Within GGA-PBEsol, Co in P6₃/mmc, hexagonal (strained along the (10-10) plane normal, no lateral cell relaxation) (remark: past the first instability in PBEsol) is found to have a strain energy (at 15% tensile strain) of 205.9 meV/atom, a strain energy (at 18% tensile strain) of 274.4 meV/atom, a strain energy (at 21% tensile strain) of 346.3 meV/atom, a strain energy (at 24% tensile strain) of 420.2 meV/atom, a strain energy (at 27% tensile strain) of 495.4 meV/atom and a strain energy (at 30% tensile strain) of 570.7 meV/atom. AlAs in F-43m, cubic (under equibiaxial tensile strain in the (111) plane, relaxed along the normal) was studied in r2SCAN meta-GGA, where its strain energy (at 24% biaxial strain) equals 811.4 meV/atom and its strain energy (at 26% biaxial strain) equals 905.2 meV/atom. MgAl₂O₄ in Fd-3m, cubic (spinel structure, tensile strain along [111], other stress components free to relax) was studied in r2SCAN meta-GGA, where its strain energy (at 1% tensile strain) equals 1.1 meV/atom, its strain energy (at 2.5% tensile strain) equals 6.7 meV/atom, its strain energy (at 5% tensile strain) equals 26.5 meV/atom, its strain energy (at 7.5% tensile strain) equals 58.4 meV/atom, its strain energy (at 10% tensile strain) equals 101.5 meV/atom and its strain energy (at 12.5% tensile strain) equals 154.2 meV/atom. Ni in Fm-3m, cubic ([100] tensile deformation with full transverse and shear relaxation) was studied in GGA-PBEsol (remark: past the first instability in PBEsol), where its strain energy (at 15% tensile strain) equals 133.3 meV/atom, its strain energy (at 17.5% tensile strain) equals 176.0 meV/atom, its strain energy (at 20% tensile strain) equals 222.5 meV/atom, its strain energy (at 22.5% tensile strain) equals 272.2 meV/atom, its strain energy (at 25% tensile strain) equals 324.9 meV/atom and its strain energy (at 27.5% tensile strain) equals 379.8 meV/atom. Ni₃Sn₄ in C2/m, monoclinic (Ni3Sn4-type structure, axes b < c < a, β = 105°, in shear on (100) along [010], other stresses relaxed) was studied in r2SCAN meta-GGA, where its strain energy (at 21% shear strain) equals 118.4 meV/atom, its strain energy (at 24.5% shear strain) equals 154.4 meV/atom, its strain energy (at 26.2% shear strain) equals 172.9 meV/atom and its strain energy (at 28% shear strain) equals 191.4 meV/atom. Within r2SCAN meta-GGA, TiB₂ in P6/mmm, hexagonal (AlB₂-type phase, under pure shear stress on (10-10) along [-12-10]) is found to have a strain energy (at 21% shear strain) of 335.7 meV/atom, a strain energy (at 24.5% shear strain) of 444.7 meV/atom, a strain energy (at 28% shear strain) of 559.4 meV/atom, a strain energy (at 29.8% shear strain) of 614.8 meV/atom, a strain energy (at 30.6% shear strain) of 640.9 meV/atom and a strain energy (at 31.5% shear strain) of 663.1 meV/atom. Within r2SCAN meta-GGA, PdSi in Pnma, orthorhombic (MnP-type phase, lattice parameters b < a < c, shear deformation in the (001)[010] system with relaxation of the other stresses) (remark: the structure may change to another form before the highest stress; past the first instability in r2SCAN) is found to have a strain energy (at 17.5% shear strain) of 87.7 meV/atom, a strain energy (at 21% shear strain) of 112.3 meV/atom, a strain energy (at 24.5% shear strain) of 137.9 meV/atom, a strain energy (at 26.6% shear strain) of 154.3 meV/atom, a strain energy (at 28% shear strain) of 164.5 meV/atom and a strain energy (at 29.8% shear strain) of 178.3 meV/atom. Within r2SCAN meta-GGA, BaTiO3 in P4mm (tetragonal perovskite structure, in tension along [101], other stresses relaxed) (remark: in r2SCAN the structure is unstable, or nearly so, even before it's strained; past the peak, where the crystal may have given way) is found to have a strain energy (at 12.8% tensile strain) of 54.4 meV/atom. Within r2SCAN meta-GGA, TiN in Fm-3m, cubic (shear plane (111), shear direction [1-10], remaining stresses zero) is found to have a strain energy (at 1.4% shear strain) of 1.3 meV/atom, a strain energy (at 3.5% shear strain) of 8.0 meV/atom, a strain energy (at 7% shear strain) of 31.1 meV/atom, a strain energy (at 10.5% shear strain) of 68.1 meV/atom, a strain energy (at 14% shear strain) of 117.6 meV/atom and a strain energy (at 17.5% shear strain) of 177.1 meV/atom. Within r2SCAN meta-GGA, CuI in F-43m (in tension along [111], other stresses relaxed) is found to have a strain energy (at 13.8% tensile strain) of 84.4 meV/atom, a strain energy (at 14.4% tensile strain) of 91.3 meV/atom and a strain energy (at 15% tensile strain) of 89.3 meV/atom. Within r2SCAN meta-GGA, NbN in Fm-3m (in biaxial tension in (110), equal strains in the plane, free along its normal) (remark: in r2SCAN the structure is unstable, or nearly so, even before it's strained) is found to have a strain energy (at 32% biaxial strain) of 1824.7 meV/atom. Within r2SCAN meta-GGA, ZrN in Fm-3m, cubic (shear plane (110), shear direction [001], remaining stresses zero) (remark: past the first instability in r2SCAN) is found to have a strain energy (at 35% shear strain) of 659.9 meV/atom, a strain energy (at 38.5% shear strain) of 801.4 meV/atom, a strain energy (at 42% shear strain) of 952.4 meV/atom and a strain energy (at 43.8% shear strain) of 1030.7 meV/atom. BP in F-43m, cubic ([110] tensile deformation with full transverse and shear relaxation) was studied in r2SCAN meta-GGA, where its strain energy (at 15% tensile strain) equals 238.2 meV/atom, its strain energy (at 17.5% tensile strain) equals 306.5 meV/atom and its strain energy (at 20% tensile strain) equals 378.4 meV/atom. LiF in Fm-3m, cubic ([100] tensile deformation with full transverse and shear relaxation) was studied in r2SCAN meta-GGA, where its strain energy (at 1% tensile strain) equals 0.2 meV/atom, its strain energy (at 2.5% tensile strain) equals 1.5 meV/atom, its strain energy (at 5% tensile strain) equals 5.8 meV/atom and its strain energy (at 7.5% tensile strain) equals 12.0 meV/atom. Within r2SCAN meta-GGA, an ordered alloy with Ag substituting for 1 of 16 Mo atoms in Mo in Im-3m, cubic (uncharged Mo₁₅Ag ordered cell, symmetry Pm-3m, pulled along [100] under uniaxial stress) is found to have a strain energy (at 12.5% tensile strain) of 175.3 meV/atom, a strain energy (at 13.8% tensile strain) of 201.1 meV/atom and a strain energy (at 15% tensile strain) of 226.0 meV/atom. HfO₂ in Pca2₁, orthorhombic (polar orthorhombic, axes b < c < a, uniaxial tension along [010], other stresses relaxed) was studied in r2SCAN meta-GGA, where its strain energy (at 1% tensile strain) equals 1.2 meV/atom, its strain energy (at 2.5% tensile strain) equals 7.5 meV/atom, its strain energy (at 5% tensile strain) equals 30.0 meV/atom, its strain energy (at 7.5% tensile strain) equals 67.0 meV/atom, its strain energy (at 10% tensile strain) equals 117.2 meV/atom and its strain energy (at 12.5% tensile strain) equals 178.2 meV/atom. InAs in F-43m, cubic (compressive loading in the [110] direction, uniaxial stress state) was studied in r2SCAN meta-GGA, where its strain energy (at 0.8% compressive strain) equals 0.4 meV/atom, its strain energy (at 2% compressive strain) equals 2.8 meV/atom, its strain energy (at 4% compressive strain) equals 11.8 meV/atom, its strain energy (at 6% compressive strain) equals 27.5 meV/atom, its strain energy (at 8% compressive strain) equals 50.6 meV/atom and its strain energy (at 10% compressive strain) equals 81.8 meV/atom. Within r2SCAN meta-GGA, Ni2Al3 in P-3m1 (D513 structure, in tension along [10-10], other stresses relaxed) is found to have a strain energy (at 1% tensile strain) of 1.0 meV/atom, a strain energy (at 2.5% tensile strain) of 5.9 meV/atom, a strain energy (at 5% tensile strain) of 22.1 meV/atom, a strain energy (at 7.5% tensile strain) of 46.6 meV/atom, a strain energy (at 10% tensile strain) of 77.3 meV/atom and a strain energy (at 12.5% tensile strain) of 112.3 meV/atom. Within r2SCAN meta-GGA, RuSi in Pm-3m, cubic (shear plane (110), shear direction [001], remaining stresses zero) (remark: past the first instability in r2SCAN) is found to have a strain energy (at 35% shear strain) of 320.7 meV/atom. Within r2SCAN meta-GGA, ZrC in Fm-3m, cubic (shear plane (001), shear direction [110], remaining stresses zero) is found to have a strain energy (at 1.4% shear strain) of 1.3 meV/atom, a strain energy (at 3.5% shear strain) of 8.2 meV/atom, a strain energy (at 7% shear strain) of 32.8 meV/atom, a strain energy (at 10.5% shear strain) of 73.2 meV/atom, a strain energy (at 14% shear strain) of 128.1 meV/atom and a strain energy (at 17.5% shear strain) of 195.9 meV/atom. Within r2SCAN meta-GGA, MgO in Fm-3m, cubic ([100] tensile deformation with full transverse and shear relaxation) (remark: past the first instability in r2SCAN) is found to have a strain energy (at 10% tensile strain) of 52.1 meV/atom. Within r2SCAN meta-GGA, SiO₂ in P4₁2₁2, tetragonal (low cristobalite, [100] uniaxial tensile loading, transverse and shear stresses relaxed) is found to have a strain energy (at 32.5% tensile strain) of 501.9 meV/atom, a strain energy (at 35% tensile strain) of 588.1 meV/atom, a strain energy (at 36.7% tensile strain) of 648.8 meV/atom, a strain energy (at 37.1% tensile strain) of 665.4 meV/atom, a strain energy (at 37.5% tensile strain) of 679.1 meV/atom and a strain energy (at 38.1% tensile strain) of 701.6 meV/atom. Within r2SCAN meta-GGA, Rh2Si in Pnma (Co2Si-type structure, axes b < a < c, in tension along [010], other stresses relaxed) is found to have a strain energy (at 1% tensile strain) of 0.9 meV/atom, a strain energy (at 2.5% tensile strain) of 5.5 meV/atom, a strain energy (at 5% tensile strain) of 21.2 meV/atom, a strain energy (at 7.5% tensile strain) of 44.9 meV/atom and a strain energy (at 10% tensile strain) of 74.1 meV/atom. Within r2SCAN meta-GGA, TaC in Fm-3m, cubic ([110] tensile deformation with full transverse and shear relaxation) (remark: past the first instability in r2SCAN) is found to have a strain energy (at 10% tensile strain) of 148.9 meV/atom, a strain energy (at 12.5% tensile strain) of 219.5 meV/atom, a strain energy (at 15% tensile strain) of 298.2 meV/atom, a strain energy (at 17.5% tensile strain) of 382.1 meV/atom, a strain energy (at 20% tensile strain) of 468.7 meV/atom and a strain energy (at 22.5% tensile strain) of 556.6 meV/atom.